First-principles data

Q: What does PBEsol give for Ga3AsSb2 (space group I-4m2) (-1.5% biaxial strain in the (001) plane)?
A: The out-of-plane strain normal to (001) is 1.370 %.

Q: What does PBEsol give for TiTaN2 (space group P4/mmm) (+3% biaxial strain in the (001) plane)?
A: The out-of-plane strain normal to (001) is -0.938 %.

Task: estimate the PBEsol result for TiHf2CN2 (space group I4mm) (+1% biaxial strain in the (001) plane).
Answer: out-of-plane strain normal to (001) -0.390 %

Task: estimate the r2SCAN result for Sr2ZrSnO6 (space group I4/m) (+1.5% biaxial strain in the (001) plane).
Answer: out-of-plane strain normal to (001) -0.863 %